Relaxed structures from a DFT study of these cases:
- the reaction Cd* + F* + HBr(g) → CdBr* + HF(g) at a top Cd atom (originally bonded to 7 F) on CdF2(111)
- the reaction CdBr* + F* → Cd vacancy + CdFBr(g) at a top Cd atom (originally bonded to 7 F) on CdF2(111)
- the reaction Cd* + 2 F* → Cd vacancy + CdF2(g) at a top Cd atom (originally bonded to 7 F) on CdF2(111)
- the reaction Cd* + 2 F* + HBr(g) → Cd vacancy + CdFBr(g) + HF(g) at a top Cd atom (originally bonded to 7 F) on CdF2(111)
- the etch reaction CdF2(s) + HBr(g) → CdFBr(g) + HF(g) of bulk CdF2 (Fm-3m)
- the reaction Cd* + F* + SiBr4(g) → CdBr* + SiFBr3(g) at a top Cd atom (originally bonded to 7 F) on CdF2(111)
- the reaction Cd* + 2 F* + SiBr4(g) → Cd vacancy + CdFBr(g) + SiFBr3(g) at a top Cd atom (originally bonded to 7 F) on CdF2(111)
- a top Cd atom (originally bonded to 7 F) carrying 1 Br (the surface has 1 F fewer) on CdF2(111)

They can include metastable forms and reference structures, such as a clean host or a free molecule. Learned potentials proposed many of the starting structures, and made any amorphous part.

A slab (1 Br, 36 Cd and 71 F atoms), relaxed in r2SCAN+rVV10 with the first 24 atoms held:
108
Lattice="13.1402 0 0 6.5701 11.3798 0 0 0 27.5" pbc="T T F"
F 0 -0.001 6.001
F 6.57 0 6.001
F 3.285 1.897 6.001
F 9.856 1.896 6
F 6.569 3.794 6.001
F 13.14 3.795 6.001
F 3.284 5.689 6.001
F 9.854 5.689 6.001
F 6.571 7.588 6.001
F 13.14 7.586 6.001
F 9.855 9.484 6
F 16.425 9.484 6.001
Cd 2.191 0 6.79
Cd 8.761 0 6.79
Cd 5.476 1.897 6.79
Cd 12.045 1.897 6.79
Cd 2.19 3.793 6.79
Cd 8.761 3.793 6.791
Cd 5.476 5.689 6.791
Cd 12.046 5.69 6.79
Cd 8.76 7.586 6.79
Cd 15.331 7.586 6.79
Cd 5.476 9.483 6.79
Cd 12.046 9.483 6.789
F 4.382 0.002 7.564
F 7.668 1.895 7.565
F 14.233 1.897 7.562
F 4.383 3.801 7.571
F 10.95 3.794 7.564
F 7.658 5.688 7.572
F 14.234 5.69 7.567
F 4.383 7.579 7.571
F 10.949 7.587 7.563
F 7.669 9.486 7.568
F 14.236 9.48 7.562
F 17.521 11.378 7.565
F 2.196 0.011 9.115
F 5.475 1.904 9.113
F 12.043 1.897 9.113
F 2.196 3.796 9.113
F 8.755 3.795 9.117
F 5.476 5.69 9.139
F 12.034 5.688 9.115
F 8.756 7.58 9.115
F 15.336 7.584 9.114
F 5.473 9.474 9.113
F 12.047 9.484 9.111
F 15.336 11.37 9.114
Cd 4.383 0.005 9.887
Cd 7.667 1.892 9.887
Cd 14.236 1.9 9.887
Cd 4.383 3.8 9.908
Cd 10.946 3.792 9.887
Cd 7.658 5.69 9.912
Cd 14.231 5.689 9.885
Cd 4.383 7.581 9.91
Cd 10.947 7.587 9.887
Cd 7.67 9.488 9.886
Cd 14.236 9.479 9.887
Cd 17.522 11.375 9.887
F 6.573 0.004 10.659
F 3.292 1.91 10.678
F 9.851 1.896 10.662
F 6.577 3.776 10.692
F 13.143 3.795 10.658
F 9.841 5.689 10.679
F 16.406 5.689 10.689
F 6.58 7.605 10.69
F 13.142 7.583 10.657
F 9.853 9.484 10.657
F 16.431 9.471 10.679
F 6.569 11.376 10.656
F 10.951 0.004 12.202
F 1.09 1.889 12.2
F 7.681 1.87 12.223
F 4.396 3.824 12.243
F 10.959 3.79 12.2
F 7.627 5.692 12.242
F 14.203 5.689 12.218
F 4.401 7.555 12.242
F 10.956 7.594 12.2
F 7.681 9.515 12.22
F 14.226 9.487 12.201
F 10.949 11.374 12.2
Cd 13.143 0.021 12.992
Cd 3.288 1.903 12.993
Cd 9.872 1.882 12.993
Cd 6.611 3.72 13.02
Cd 13.121 3.788 12.99
Cd 9.847 5.692 12.994
Cd 16.34 5.69 13.02
Cd 13.118 7.593 12.99
Cd 6.613 7.662 13.018
Cd 9.871 9.501 12.993
Cd 16.427 9.477 12.995
Cd 13.144 11.359 12.993
F 2.202 0.02 13.78
F 5.472 1.849 13.773
F 12.045 1.897 13.784
F 8.806 3.775 13.77
F 15.286 3.768 13.77
F 12.025 5.695 13.776
F 8.804 7.611 13.77
F 15.288 7.614 13.768
F 12.045 9.486 13.788
F 18.614 9.532 13.774
F 15.342 11.363 13.779
Br 5.473 5.69 14.623

A molecule (1 Br, 1 Cd and 1 F atoms), relaxed in r2SCAN+rVV10:
3
pbc="F F F"
Cd -0.102 0.054 0.092
F -1.435 0.761 1.296
Br 1.537 -0.816 -1.388
